{"compound": "La2Rh2Ge", "space_group": "C2/c", "method": "r2SCAN", "DOS(E_F) [per eV per atom]": 0.69}
{"compound": "PaOBr2", "space_group": "No. 160", "method": "r2SCAN+rVV10", "DOS(E_F) [per eV per atom]": 0.046}